1. C [Fd-3m], Y on C's site, net spin 1 μB at charge +2 and 0 μB at charge +1: DD-r²SCAN (remark: may be a broken-symmetry spin state; the spin is unsure; such values missed their lab check) photon energy of vertical emission on electron capture at charge +2, if radiative 4.90 eV, vertical photoionization energy for electron emission from charge state +1 5.52 eV, vertical emission energy for radiative hole capture at charge state +1 0.07 eV, vertical photoionization energy for hole emission from charge state +2 0.68 eV
2. bare monoclinic HfO2(-111), Si atom (in Cl2Si; bonded to 2 Cl, and to 2 O of the surface) of the adsorbed product of the step SiCl3* → SiCl2* + Cl* (earlier: Si2Cl6 dissociates at its bond to SiCl3; SiCl3 = trichlorosilyl), coverage 0.76 per nm²: HSE06 ΔSCF on r²SCAN+rVV10 geometries (remark: its lab check passed, but had no case like this; the product may have lower forms) EB(Si 2p3/2) (adsorbate-free surface E_vac = 0, calibrated to one experimental line) 108.38 eV
3. CoSi2(110), Co/Si-terminated: cyclo[C(CH2CH3)CH2CH2CH2CH2]* → cyclo[C(CH2CH3)CH2CH2CH2CH]* + H*: r²SCAN+rVV10//rev-vdW-DF2 (remark: not checked against measurements) reaction energy E_rxn, non-interacting separate adsorbates -0.34 eV
4. HfZrO4 [Pc], Sc on Hf's site next to a vacancy of O, polar orthorhombic phase, Hf and Zr in alternate (001) planes, charge 0, spin 1/2, on the O site with 2 Hf and 1 Zr at a mean 2.11 Å, about C1 symmetry, nucleus: Sc with 6 O at 2.11 to 2.29 Å, part of the defect, 3.91 Å from the atom with the most spin: PBEsol on HSE06 geometries (remark: transition-metal guests' couplings missed their lab check) isotropic ⁴⁵Sc hyperfine coupling constant A_iso 88.1 MHz, ⁴⁵Sc dipolar hyperfine coupling constant T (A∥ = a_iso + 2T) 12.3 MHz
5. MgF2(110) facet, ligand transfer F* + SiHCl(CH3)2 → H* + SiFCl(CH3)2, which hands H to a top Mg atom (originally bonded to 5 F), cell area 1.58 nm²: transition-state theory on RPBE//r²SCAN+rVV10 (remark: r2SCAN+rVV10 missed its lab check on barriers; a lower path may exist; the barrier may be largely the molecule's release from another site; the products lie above the transition state) log10 of the pseudo-first-order rate constant in s⁻¹ per free site, from the gas at 1 Torr and 150 °C -19.5, log10 of the pseudo-first-order rate constant in s⁻¹ per free site, from the gas at 1 Torr and 250 °C -15.7, log10 of the pseudo-first-order rate constant in s⁻¹ per free site, from the gas at 1 Torr and 350 °C -13.1
6. reaction Si2H6* → 2 SiH3* on Rh(111) precovered with 1.3 hfac per nm², 1.57 nm² cell, hfac: hexafluoroacetylacetonate: harmonic transition-state theory on optB88-vdW//rev-vdW-DF2 (remark: the same calculation in rev-vdW-DF2 missed its lab check on clean surfaces' barriers; it may split as it lands; the path may rise further; only an estimate, as no saddle converged; further bonds break past the saddle) log10 of the forward rate constant in s⁻¹ at 200 °C 10.4, log10 of the forward rate constant in s⁻¹ at 300 °C 10.6, log10 of the forward rate constant in s⁻¹ at 400 °C 10.6
7. amorphous ZrSiO4, one H2O molecule, at one cell's bottleneck, in a ring of 4 Zr, 3 Si and 7 O atoms, centred 2.29 Å from the nearest atom of the undisturbed glass, closest contact H to O 1.90 Å: rev-vdW-DF2 on r²SCAN+rVV10 geometries (remark: not checked against measurements; a learned potential made the glass; for the intact gas, which may also react with the glass) energy barrier for permeation from the gas phase to the highest saddle point on the most favourable path through the glass -0.09 eV, activation energy for diffusion, from the most stable site to the top of the easiest path through the glass 0.97 eV
8. corundum (alumina), N_O, net magnetization 0 μB (q = +1), 1 μB (q = 0): HSE06 hybrid DFT (remark: the spin is unsure; a lower electronic state was found; such values missed their lab check) structural relaxation energy of the q = +1 state from the atomic positions of the q = 0 state 1.86 eV, structural relaxation energy of the q = 0 state from the atomic positions of the q = +1 state 5.08 eV
9. zinc oxide (ZnO), S_O-V_Zn complex, charge +1, spin 1/2, about C1 symmetry, nucleus: O with 4 Zn at 1.92 to 1.99 Å, 3.15 Å from the atom with the most spin: HSE06 hybrid DFT p-projected spin magnetization within the atom's PAW sphere 0.017 electrons
10. the reaction Hf(N(CH3)2)3(NH3)(Cp)* → Hf(N(CH3)2)3(NH2)(Cp)* + H* on Hf/N-terminated HfN(100): RPBE//rev-vdW-DF2 (remark: a much lower path may exist) reaction barrier measured from the adsorbed reactant 1.39 eV
11. Si_Zn-doped MgZnO2 (Pmc21) at 6.25% site fraction, 1.3×10²¹ Si/cm³, ordered alloy phase, periodic dopants in the neutral charge state, undoped r2SCAN lattice vectors, spin-orbit effects omitted: TASK on r²SCAN geometries (remark: not checked against measurements) electron–dopant scattering potential (rms matrix element × cell volume) for states 0.74 Å⁻¹ apart and 1.26 eV from the band edge 43 eV Å³
12. abstraction reaction Ga(CH3)3 + Br → Ga(CH2)(CH3)2 + HBr in the gas phase: PW6B95-D3(BJ)//ωB97X-D3(BJ) (remark: the same calculation in ωB97M-V missed its lab check on activation energies; the saddle lies below the separated products) activation enthalpy ΔH‡ at 298 K for the doublet pathway from isolated reactants 36.9 kJ mol⁻¹
13. polar orthorhombic (Pca21) Hf0.5Zr0.5O2 with Ta on 12.5% of the cation sites and N on 6.25% of the anion sites, stress-free, one quasi-random Hf14Zr14Ta4O60N4 cell, uniform polarization reversal with the polar and spacer layers swapping roles: r²SCAN+rVV10 (remark: this method missed its lab check; another path to the same state is lower; real films switch at far lower fields) Ec (intrinsic, max. path slope, forward) 14.0 MV/cm, Ec (intrinsic, max. path slope, backward) 9.8 MV/cm
14. Ir(111), with a quarter layer of O in fcc hollows (2×2), band of the Ru-C stretch of CH bonded to two C and Ru (mixed with the skeletal bend at CH bonded to two C and Ru; one mode per cell) at the reacting site after the step RuCp2 → Ru(C5H5)* + C5H5*, simulation cell of 1.0 nm²: DFT (PBEsol) (remark: such values missed their lab check in r2SCAN+rVV10; the product may have lower forms) harmonic wavenumber 392 1/cm
15. CO adsorbed on AlN(0001), with OH on three in four of the top Al atoms and H2O on the rest, coverage 1.00 per nm², intact: RPBE-D3//r²SCAN+rVV10 (remark: not checked against measurements; the slab has an unscreened polarization field; the surface is metastable, as it has a lower form) adsorption energy (negative if bound) -0.14 eV
16. gas-phase dissociative ionization e⁻ + MoF5(hmds) → MoF4(hmds)⁺ + F + 2 e⁻, hmds: bis(trimethylsilyl)amido: ωB97M-V//ωB97X-D3(BJ) (remark: not checked against measurements) 0 K thermochemical threshold energy 10.85 eV
17. H-decorated N vacancy near the interface of Al0.25Ga0.75N grown pseudomorphically on GaN(0001), 1.6 Å into the Al0.25Ga0.75N from interface 2, the N face, (000-1), of GaN against Al0.25Ga0.75N: HSE06 hybrid DFT (remark: one site in one model) net spin polarization N↑ − N↓ in charge state 0 0.00 μ_B, d_min of the H atom (bond to Ga, q = 0) 1.654 Å, IAO atomic charge of H for the defect in charge state 0 -0.22 e
18. clean (100) facet of TiC, ordered monolayer of the thiol C10H5F17S (R-SH → RS* + ½ H2, R = 1H,1H,2H,2H-perfluorodecyl), coverage 3.57 molecules nm⁻², 2 per surface cell: r²SCAN+rVV10 on rev-vdW-DF2 geometries (remark: not checked against measurements) energy change per molecule on reaction of the gas with the uncoated surface (negative if energy is released) -1.62 eV, work function of the unfunctionalized surface 4.53 eV
19. silicon (Si), Ge_Si-Se_Si complex, charge +1, spin 1/2, about C3v symmetry, nucleus: Si with 4 Si at 2.35 to 2.36 Å, 5.78 Å from the atom with the most spin, mean of 3 alike: r²SCAN on HSE06 geometries (remark: probably depends on the cell's size; the isotropic part lacks core polarization) isotropic part of the ²⁹Si hyperfine tensor -16.3 MHz, anisotropic part b of the silicon-29 hyperfine interaction (where A∥ = a + 2b) -0.58 MHz
20. gas-phase formation of HfH4 and BH2Cl from HfH3Cl and BH3 via ligand exchange: collision-limit rate theory on ωB97M-V//ωB97X-D3(BJ) (remark: not checked against measurements; no saddle was found, and the real rate may be far lower; the pair may be trapped as a complex) log10 per-collision reaction probability (upper bound, 100 °C, high-pressure limit) -17.6, log10 per-collision reaction probability (upper bound, 200 °C, high-pressure limit) -14.0, log10 per-collision reaction probability (upper bound, 300 °C, high-pressure limit) -11.6, log10 per-collision reaction probability (upper bound, 400 °C, high-pressure limit) -9.9
21. N3≡Ga• dangling bond near the SiO2/GaN polar-face interfaces, 0.7 Å into the GaN from interface 1, the Ga face, (0001), of GaN against SiO2, total charge 0, reaction: among the atoms of Ga-H + HF, a step that breaks Ga-H and F-H and forms Ga-F, Ga-H and H-H: HSE06 hybrid DFT (remark: one path at one site in one model; an end point may not be fully relaxed; the path dips below its start; not checked against measurements) ΔEIS relative to a lone neutral passivated DB and HF gas -0.53 eV
22. elementary step Co(CO)(NO)* → Co(NO)* + CO* on CoAl(110) (Al/Co termination) precovered with 11.0 O per nm², A = 0.91 nm²: RPBE//rev-vdW-DF2 (remark: may include the slab's own magnetism; the surface itself rearranges; the layer rearranges into a higher form than its reference, and a lower one may exist; the program warned about an electronic state) activation energy of the reverse reaction from the separately adsorbed products 1.22 eV
23. zinc selenide (ZnSe), Cl_Se-In_Zn complex, charge state 0: r2SCAN meta-GGA Zn Bader charge (one atom, 2.4 Å from the defect center) 0.70 e, avg. Bader charge (2 Zn sites, 3.0 Å from defect center) 0.86 e, Se Bader charge (one atom, 3.4 Å from the defect center) -0.81 e, avg. Bader charge (2 Se sites, 3.9 Å from defect center) -0.82 e, avg. Bader charge (2 Se sites, 4.0 Å from defect center) -0.81 e, Se Bader charge (one atom, 4.1 Å from the defect center) -0.80 e
24. baddeleyite (zirconia), Si_Zr-O_i complex, charge -1, spin 1/2, about C1 symmetry, nucleus: O with 3 Zr at 2.01 to 2.16 Å and 1 O at 2.29 Å, 2.29 Å from the atom with the most spin: HSE06 hybrid DFT (remark: this charge is never the stable one) p-projected spin magnetization within the atom's PAW sphere 0.022 electrons
25. near-interface Si dangling bond with three Si back-bonds at HfO2/Si(001), 0.6 Å into the Si from interface 1, the upper (001) face of Si against HfO2, total charge 0, reaction: Si-H + H2O → Si-OH + H2: r2SCAN meta-GGA (remark: one path at one site in one model; only H's modes are counted; not checked against measurements) zero-point energy correction to the forward activation energy, with hydrogen -0.142 eV, ΔZPE of the forward barrier for D -0.100 eV, ZPE(transition state) − ZPE(final state) for hydrogen -0.020 eV, ΔZPE‡_rev (D) -0.014 eV, zero-point energy contribution to ΔE of reaction, with hydrogen -0.122 eV, reaction-energy shift from zero-point motion for ²H -0.086 eV
26. rutile GeO2 [P42/mnm], Mn on Ge's site, net spin 3 μB at charge 0 and 4 μB at charge -1: HSE06 hybrid DFT mass-weighted displacement ΔQ between charge states 0 and -1 1.27 amu^½ Å, max. atomic displacement, 0/-1 0.14 Å
27. IrSi [Pnma], Re migration by the vacancy mechanism, on Ir's site, paired with a vacancy of Ir, axes b < a < c: RPBE on r²SCAN geometries (remark: not checked against measurements) binding energy of the solute–vacancy pair (positive values mean binding) 0.08 eV
28. β-Si3N4(0001) with NH2 at 6.0 × 10¹⁴ cm⁻² and NH at 6.0 × 10¹⁴ cm⁻², reaction N-H* + SiH2Me2 → N-SiHMe2* + H2 (first ligand exchange), simulation cell of area 1.50 nm²: r²SCAN+rVV10 (remark: this method missed its lab check on barriers) energy barrier relative to the adsorbed reactants 1.54 eV, transition state energy ETS referenced to the non-interacting reactants 1.19 eV, reverse barrier from the adsorbed products 1.94 eV, overall activation energy (maximum energy increase from any state to any later state, including desorption) 1.54 eV
29. free-standing slab model of the anatase (I41/amd) TiO2 (101) surface containing 6 cation layers, 2×1 cell, bare, 1 Al_Ti + 1 H_i per 39 Å² cell, dopants in the outermost cation layer: r²SCAN on r²SCAN+rVV10 geometries (remark: the same calculation in r2SCAN+rVV10 missed its lab check) solute segregation energy E_segr from the film's mid-thickness (negative for favourable segregation) -0.409 eV per Al
30. gallium nitride (GaN), B_Ga-Mn_Ga complex, charge +1, spin 3/2, about C1 symmetry, nucleus: Ga with 4 N at 1.93 to 2.01 Å, 3.17 Å from the atom with the most spin: DD-PBE0 on HSE06 geometries ⁶⁹Ga nuclear quadrupole coupling eQV_zz/h 22.5 MHz, net unpaired spin inside the atomic Voronoi polyhedron 0.006 electrons
31. In-Ga-Zn oxide (amorphous, 3:2:1 metal atomic ratio), O atom (neighbours Ga at 1.80 Å (which has 4 O), Zn at 1.91 Å (5 O), Zn at 1.92 Å (4 O)), quenched sample no. 5, free of defects: HSE06 ΔSCF on r²SCAN geometries (remark: not checked against measurements; a learned potential made the glass) O 1s XPS binding energy shift vs. the mean over O atoms in the defect-free film 0.02 eV
32. the reaction Si2Cl6* → 2 SiCl3* on Si-terminated NbSi2(10-12) precovered with 3.3 N(CH3)2 per nm², 1.53 nm² cell: optB88-vdW//rev-vdW-DF2 (remark: the same calculation in rev-vdW-DF2 missed its lab check on clean surfaces' barriers; the surface itself rearranges; the layer rearranges into a higher form than its reference, and a lower one may exist; the search may have missed a lower arrangement of the layer; a lower path, on which other bonds change too, may exist; only an estimate, as no saddle converged) transition-state energy relative to the gas-phase reactant 1.14 eV